{"compound": "a-SrO deposited on 4H-SiC", "method": "r2SCAN with hybrid band edges", "remark": "a learned potential made the glass; this method failed a lab check: barrier for electrons", "electron barrier [eV]": -0.871}
{"compound": "Pm-3m FeNi3(111) on P63/mmc LiNbO2(0001)", "method": "r2SCAN+rVV10 with HSE06 band edges", "remark": "this method failed a lab check: a barrier's change between two metals on one substrate", "electron barrier [eV]": 2.21, "hole barrier [eV]": 0.15}
{"compound": "Pnma TiSi(001) on I-42d CdGeAs2(110)", "method": "r2SCAN+rVV10 with HSE06 band edges", "remark": "this method failed a lab check: a barrier's change between two metals on one substrate", "electron barrier [eV]": -0.11, "hole barrier [eV]": 0.56}
{"compound": "film of W(110) on paratellurite-structured TeO2(100)", "method": "r2SCAN+rVV10 with HSE06 band edges", "remark": "the interface didn't stay intact", "electron barrier [eV]": 1.65}
{"compound": "P63/mmc AuSn(10-10) on I-42d AgInS2(110)", "method": "r2SCAN+rVV10 with HSE06 band edges", "remark": "this method failed a lab check: a barrier's change between two metals on one substrate", "electron barrier [eV]": 0.20, "hole barrier [eV]": 1.26}
{"compound": "MgCu2(100)/MnF2(100)", "method": "r2SCAN+rVV10 with HSE06 band edges", "remark": "this method failed a lab check: a barrier's change between two metals on one substrate", "electron barrier [eV]": 2.37, "hole barrier [eV]": 2.45}
{"compound": "film of RuAl(110) on orthorhombic perovskite-structured YAlO3(100)", "method": "r2SCAN+rVV10 with HSE06 band edges", "electron barrier [eV]": 3.05}
{"compound": "a-Al0.7Y0.3O1.5 deposited on single-layer WSe2", "method": "r2SCAN with hybrid band edges", "remark": "a learned potential made the glass; this method failed its lab check", "electron barrier [eV]": 1.811, "hole barrier [eV]": 3.004}
{"compound": "Cr(100) contact to single-layer α-In2Se3 (tetrahedral In down)", "method": "r2SCAN+rVV10 with HSE06 band edges", "remark": "the sheet didn't stay whole; this method failed a lab check: a barrier's change between two contacts, against spectra", "electron barrier [eV]": 0.286, "hole barrier [eV]": 1.251}
{"compound": "PtCoO2(11-20)/Ca2Ge(100)", "method": "r2SCAN+rVV10 with HSE06 band edges", "remark": "this method failed a lab check: a barrier's change between two metals on one substrate", "electron barrier [eV]": 0.70, "hole barrier [eV]": -0.01}
{"compound": "Mo/InGaAs2(001)", "method": "r2SCAN with HSE06 band edges", "remark": "this method failed a lab check: a barrier's change between two contacts on one III–V crystal; this method failed a lab check: a barrier's change between two nitrides or other such compounds on Si or Ge", "electron barrier [eV]": 0.03, "hole barrier [eV]": 0.49}
{"compound": "Ru2B3(10-10)/CdGeAs2(101)", "method": "r2SCAN+rVV10 with HSE06 band edges", "remark": "this method failed a lab check: a barrier's change between two metals on one substrate", "electron barrier [eV]": 0.30, "hole barrier [eV]": 0.16}
{"compound": "interfacial arsenic impurity on silicon lattice sites, MoSi2(110) on Si(111)", "system": "at a coverage of 1.95 × 10¹⁴ atoms cm⁻²", "method": "HSE06", "remark": "an idealized interface; the same calculation in r2SCAN failed its lab check", "electron barrier [eV]": 0.23, "hole barrier [eV]": 0.92}
{"compound": "Sn(100) contact to single-layer Sb2Te3", "method": "r2SCAN+rVV10 with HSE06 band edges", "remark": "this method failed a lab check: a barrier's change between two contacts, against spectra", "electron barrier [eV]": -0.111, "hole barrier [eV]": 0.845}
{"compound": "LaZn5/3C-SiC(100)", "method": "r2SCAN with HSE06 band edges", "remark": "this method failed its lab check", "electron barrier [eV]": 0.61, "hole barrier [eV]": 1.61}
{"compound": "film of Rh(111) on orthorhombic perovskite-structured LaScO3(001)", "method": "r2SCAN+rVV10 with HSE06 band edges", "electron barrier [eV]": 2.73}
{"compound": "film of Cu(001) on A-type sesquioxide-structured La2O3(0001)", "method": "r2SCAN+rVV10 with HSE06 band edges", "electron barrier [eV]": 2.00}
{"compound": "Hf3Si2/Si(100), with segregated Ir", "method": "r2SCAN with HSE06 band edges", "remark": "this method failed its lab check", "electron barrier [eV]": 0.47, "hole barrier [eV]": 0.65}
{"compound": "ZrN(100) contact to single-layer WSSe (Se side down)", "method": "r2SCAN+rVV10 with HSE06 band edges", "remark": "this method failed a lab check: a barrier's change between two contacts, against spectra", "electron barrier [eV]": 0.288, "hole barrier [eV]": 1.642}
{"compound": "monolayer WSSe (S side down) on Au(110)", "method": "r2SCAN+rVV10 with HSE06 band edges", "remark": "this method failed a lab check: a barrier's change between two contacts, against spectra", "electron barrier [eV]": 0.493, "hole barrier [eV]": 1.437}
{"compound": "LiZn(100)/Cu2ZnSiTe4(001)", "method": "r2SCAN+rVV10 with HSE06 band edges", "remark": "this method failed a lab check: a barrier's change between two metals on one substrate", "electron barrier [eV]": 0.16, "hole barrier [eV]": 0.72}
{"compound": "TiGe2(010)/GaSb(111)A", "method": "r2SCAN+rVV10 with HSE06 band edges", "remark": "this method failed a lab check: a barrier's change between two metals on one substrate", "electron barrier [eV]": 0.53, "hole barrier [eV]": 0.09}
{"compound": "film of Au(111) on Al2O3(01−12) (corundum type)", "method": "r2SCAN+rVV10 with HSE06 band edges", "electron barrier [eV]": 4.73, "experiment": "Au on Al2O3 (amorphous): Schottky barrier for electrons = 4.1 eV (ALD film on (100) Si, not crystallized, internal photoemission)"}
{"compound": "ScAu on AlGaN2(000-1)", "method": "r2SCAN with HSE06 band edges", "remark": "this method failed its lab check", "electron barrier [eV]": 1.62, "hole barrier [eV]": 2.56}